Simulation summary

formula  symmetry  functional  shear modulus [GPa]  Young's modulus [GPa]
Ta3W12MoN24 (tantalum tungsten molybdenum nitride)  P-31m  DFT (r2SCAN)  196  474
Hf16AgC12S8  R3m  DFT (r2SCAN)  36  95
LaNi2Zn3  Pnma  DFT (r2SCAN)  27  74
La6WN8 (lanthanum tungsten nitride)  Fm-3m  DFT (r2SCAN)  74  188
HfZrN2 (hafnium zirconium nitride)  R-3m  DFT (r2SCAN)  160  400
K2Mo2O7 (potassium dimolybdate)  C2/m  DFT (r2SCAN)  8  22
La12Mo11O36 (lanthanum molybdenum oxide)  P1  r2SCAN+U  54  146
LiMg2GaTe4 (lithium magnesium gallium telluride)  I-4  r2SCAN+rVV10  14  37
TaNb5Se8 (tantalum niobium selenide)  Pm  DFT (r2SCAN)  46  115
BaInI3 (barium indium iodide)  Pnma  DFT (r2SCAN)  8  20
Ba3Si4C6  P6/mmm  DFT (r2SCAN)  42  109
MoO3 (molybdenum(VI) oxide)  I23  DFT (r2SCAN)  32  76
TlAl3(BO3)4  C2/c  r2SCAN+rVV10  108  275
KCuO2 (potassium cuprate(III))  Cmcm  r2SCAN+rVV10  20  51
PtV2O6  C2/c  r2SCAN+U  26  68
Ti3W10C13 (titanium tungsten carbide)  R-3m  DFT (r2SCAN)  271  654
GaHf2GeTe2  P6_3/mmc  r2SCAN+rVV10  40  99
TaIrSn  F-43m  DFT (r2SCAN)  83.8  220
Ti2SnO6 (titanium tin oxide)  I4_1/amd  r2SCAN+U  56  153
VS2 (vanadium disulfide)  P31m  r2SCAN+rVV10  32  77
La4Ru12Rh3As49 (lanthanum ruthenium rhodium arsenide)  R-3  DFT (r2SCAN)  83  205
CsSc3Ta2W2O16  P2/c  DFT (r2SCAN)  48  127
Ni5PtZn2  P-4m2  DFT (r2SCAN)  78  206
MgSc2Ga2O7  P63mc  DFT (r2SCAN)  80  210
Sc4RuBr6  Pbam  r2SCAN+rVV10  16  40
Bi2Zr6N5 (bismuth zirconium nitride)  R-3m  r2SCAN+rVV10  57  146
intermetallic Ta6W5Bi2  I4/mmm  DFT (r2SCAN)  38  101
RbHf2Ti2N5 (rubidium hafnium titanium nitride)  R-3m  DFT (r2SCAN)  112  280
YGe (yttrium germanide)  Cmcm  DFT (r2SCAN)  57  139
Ni6Ge3Sb  C2  DFT (r2SCAN)  63  166
intermetallic Sr2Ni2Zn  P-3m1  r2SCAN+rVV10  15  40
BiPtTe  P3m1  DFT (r2SCAN)  15  40